Computed values

r²SCAN+rVV10 gives HfZr2VN4 (C2) (spins ferromagnetic) a density of states within about 0.4 eV of the Fermi level of 0.297 states/eV per atom, a spin polarisation near the Fermi level of 7.70 % and a largest spin moment on one atom of 1.965 μB.
LDA predicts that C10H12Cl2AgN4O2 (#2) (external pressure of 3 GPa) (remark: doubtful: the average over energy may be far from the value at the Fermi level itself, and can even change the other way) has a density of states within about 0.4 eV of the Fermi level of 0.087 states/eV per atom.
PBEsol predicts that orthorhombic CoRh<sub>3</sub>Cu<sub>4</sub>Al<sub>8</sub> intermetallic (Imm2) has a density of states within about 0.4 eV of the Fermi level of 0.129 states/eV per atom.
r2SCAN predicts that Fe2S3N (Cc) has a density of states within about 0.4 eV of the Fermi level of 0.183 states/eV per atom, a spin polarisation near the Fermi level of -67.07 %, a largest spin moment on one atom of 0.480 μB and an energy relative to the Pm order of -21.23 meV/atom.
r²SCAN+D3(BJ) gives trigonal Pt<sub>3</sub>ZrTeSe<sub>7</sub> (P3m1) (at 0.5 GPa) a density of states within about 0.4 eV of the Fermi level of 0.247 states/eV per atom.
r2SCAN gives trigonal TaNbS<sub>4</sub> (tantalum niobium sulfide) (P-3m1) (+2% biaxial strain in the (0001) plane, other dimensions held) a density of states within about 0.4 eV of the Fermi level of 0.679 states/eV per atom.
BEEF-vdW predicts that tetragonal CrNi<sub>2</sub>Al<sub>3</sub> intermetallic (P4/mmm) (+1% biaxial strain in the (001) plane) (remark: not the ground state) has a density of states within about 0.4 eV of the Fermi level of 0.584 states/eV per atom and a largest spin moment on one atom of 2.136 μB.
N12 predicts that Sc6Ni3Zn3BC2 (C2/m) has a density of states within about 0.4 eV of the Fermi level of 0.769 states/eV per atom.
r2SCAN predicts that trigonal MoRuIrO<sub>6</sub> (molybdenum ruthenium iridium oxide) (P-3m1) (at 6 GPa) has a density of states within about 0.4 eV of the Fermi level of 0.264 states/eV per atom, a spin polarisation near the Fermi level of -8.24 % and a largest spin moment on one atom of 1.770 μB.
HSE06 gives hexagonal Ti<sub>2</sub>Se<sub>3</sub>Te (P-6m2) a density of states within about 0.4 eV of the Fermi level of 0.275 states/eV per atom.
rev-vdW-DF2 predicts that W2Ti2Se3Te5 (P3m1) has a density of states within about 0.4 eV of the Fermi level of 0.442 states/eV per atom.
r2SCAN gives FeCo3Si2 (Cm) (Cm order with 38% unlike pairs) (remark: doubtful: the cell isn't fully relaxed) a density of states within about 0.4 eV of the Fermi level of 0.421 states/eV per atom, a spin polarisation near the Fermi level of -17.00 %, a largest spin moment on one atom of 2.996 μB and an energy relative to the C2/m order with 47% unlike pairs of 77.47 meV/atom.
r²SCAN-L predicts that tetragonal YFe<sub>2</sub>Al<sub>2</sub> intermetallic (I4/mmm) (no spin) has a density of states within about 0.4 eV of the Fermi level of 1.143 states/eV per atom.
vdW-DF-cx predicts that orthorhombic SrNiIn intermetallic (Pnma) (on the lattice of SrPtIn) has a density of states within about 0.4 eV of the Fermi level of 0.728 states/eV per atom.
r²SCAN+rVV10+SOC gives HfTaTeSSe2 (Pm) (+1.2% biaxial strain in the (001) plane) a density of states within about 0.4 eV of the Fermi level of 0.453 states/eV per atom.
HSE06 gives CoNi2Rh3Al6 (Pm) a density of states within about 0.4 eV of the Fermi level of 0.210 states/eV per atom, a spin polarisation near the Fermi level of 12.13 % and a largest spin moment on one atom of 1.481 μB.
vdW-DF-C09 predicts that Pd8Sn3Pb (Pm) has a density of states within about 0.4 eV of the Fermi level of 0.376 states/eV per atom.
HSE06 predicts that triclinic Zr<sub>3</sub>VTa<sub>6</sub>Si<sub>8</sub> (zirconium vanadium tantalum silicide) (P1) has a density of states within about 0.4 eV of the Fermi level of 0.262 states/eV per atom and a spin polarisation near the Fermi level of 14.82 %.
PBEsol gives orthorhombic Pt<sub>2</sub>Ag<sub>5</sub>Au<sub>5</sub> intermetallic (Pmmm) a density of states within about 0.4 eV of the Fermi level of 0.383 states/eV per atom.
rMS-RPBEl predicts that orthorhombic Pt<sub>5</sub>Ga<sub>3</sub> intermetallic (Pbam) (-1% uniaxial strain along [001]) has a density of states within about 0.4 eV of the Fermi level of 0.289 states/eV per atom.
PBEsol predicts that trigonal Ta<sub>2</sub>TiGe<sub>3</sub>C<sub>6</sub> (P3m1) (on the lattice of Ta2TiSi3C6) has a density of states within about 0.4 eV of the Fermi level of 0.299 states/eV per atom.
PBEsol gives ScNiNSe (P4/mmm) a density of states within about 0.4 eV of the Fermi level of 0.535 states/eV per atom.
LDA gives trigonal Mg<sub>2</sub>Pb<sub>3</sub>SnS<sub>6</sub> (magnesium lead tin sulfide) (P3m1) a density of states within about 0.4 eV of the Fermi level of 0.049 states/eV per atom.
LDA predicts that monoclinic NpSi<sub>2</sub> (neptunium silicide) (C2/c) (+4.5% biaxial strain in the (001) plane) has a density of states within about 0.4 eV of the Fermi level of 2.055 states/eV per atom.
r2SCAN gives TiCoSi (Pnma) (at 2 GPa) a density of states within about 0.4 eV of the Fermi level of 0.706 states/eV per atom.
PBEsol gives monoclinic In<sub>3</sub>TiSn<sub>2</sub>O<sub>6</sub> (indium titanium tin oxide) (C2/m) (C2/m order with 67% unlike pairs) a density of states within about 0.4 eV of the Fermi level of 0.246 states/eV per atom and a largest spin moment on one atom of 0.510 μB.
PBEsol gives tetragonal CaAg<sub>2</sub>CuF<sub>8</sub> (calcium silver copper fluoride) (I-4) a density of states within about 0.4 eV of the Fermi level of 0.402 states/eV per atom, a spin polarisation near the Fermi level of 9.22 % and a largest spin moment on one atom of 0.486 μB.
PBEsol predicts that tetragonal Gd<sub>3</sub>HfO (gadolinium hafnium oxide) (P-4m2) has a density of states within about 0.4 eV of the Fermi level of 1.028 states/eV per atom, a shear modulus (Hill average) of 43.53 GPa, a Young's modulus (Hill average) of 110.9 GPa, an elastic constant C11 of 124.2 GPa, an elastic constant C12 of 59.75 GPa and an elastic constant C13 of 60.80 GPa.
r2SCAN predicts that tetragonal Fe<sub>4</sub>Pd<sub>4</sub>Co<sub>5</sub> intermetallic (I4/m) has a density of states within about 0.4 eV of the Fermi level of 0.643 states/eV per atom, a spin polarisation near the Fermi level of -61.66 % and a largest spin moment on one atom of 3.087 μB.
PBEsol predicts that tetragonal YAsSb (P4/nmm) has a density of states within about 0.4 eV of the Fermi level of 0.606 states/eV per atom.
PBEsol predicts that orthorhombic V<sub>15</sub>Cr intermetallic (Cmmm) has a density of states within about 0.4 eV of the Fermi level of 1.537 states/eV per atom.
r²SCAN-L predicts that trigonal Zr<sub>3</sub>Si<sub>5</sub>C<sub>6</sub>Ge<sub>2</sub> (P3m1) has a density of states within about 0.4 eV of the Fermi level of 0.225 states/eV per atom.